With mBEEF, we obtain for the point defect v_K^0 in K2NaBi (space group P63/mmc, hexagonal) (32-atom cell) a largest on-site spin moment of 0.083 Bohr magnetons.